TASK on r2SCAN geometries predicts that InSb:Sc (F-43m, N_Sc = 4.5×10²⁰ cm⁻³, 3.12% of In sites) (ordered neutral dopants, r2SCAN+rVV10 lattice parameters of the pristine host, spin-orbit coupling neglected) (remark: not checked against measurements) has a theoretical band gap of the undoped host of 0.403 eV and a theoretical gap between the doped cell's filled and empty bands (at the sampled k-points) of 0.583 eV. TASK on r2SCAN+rVV10 geometries gives HfS2 (P-3m1) with 1.04% As substitution for S (3.1×10²⁰ cm⁻³) (bulk layered material, ordered neutral dopants, lattice constants fixed at pristine r2SCAN+rVV10 values, SOC neglected) (remark: not checked against measurements) a theoretical band gap of the undoped host of 1.941 eV.